RPBE + defect scattering theory gives the vacancy–nitrogen complex (Va_Mo–N_i) in Al8Mo3 (C2/m, #12) (vacancy at the 2a Wyckoff position of Mo, unit cell with β = 101°) (remark: not checked against measurements; only the initial slope, as a whole at.% may add far less; may not be converged with the cell's size) an orientationally averaged specific residual resistivity (dilute limit) of 2430 μΩ cm per at.%. r2SCAN on HSE06 geometries predicts that Hg on Ge's site in rutile GeO2 (P42/mnm) (charge 0, spin 1, about D2h symmetry, nucleus: O with 3 Ge at 1.87 to 1.89 Å, 4.37 Å from the atom with the most spin, mean of 2 alike) (remark: in a test radical the isotropic part was over 25% off the all-electron value) has a ¹⁷O isotropic hyperfine coupling constant of -8.08 MHz and a uniaxial hyperfine constant b of the oxygen-17 nucleus (A∥ = a + 2b) of -2.74 MHz. r2SCAN + T-matrix predicts that nickel in an interstitial position in elemental silicon (neutral charge state) (remark: not checked against measurements; rough, as an atom is too loosely held to be harmonic) has a ν_res, lowest resonant scattering frequency of phonons, sharp or broad, from phase shifts of 1.6 THz. LAK on r2SCAN geometries predicts that an In atom (bonded to 6 O; 3.71 Å from the defect) at interstitial H (charge +1; as a hydroxyl; nearest metals Ga at 2.3 Å, In at 2.4 Å, In at 2.6 Å, Ga at 2.7 Å and In at 2.9 Å) in indium gallium oxide (amorphous, 1 In per 2 Ga) (remark: such values missed their lab check, which had only other elements; a learned potential made the glass) has a ¹¹⁵In nuclear quadrupole coupling constant (C_Q) of 189 MHz.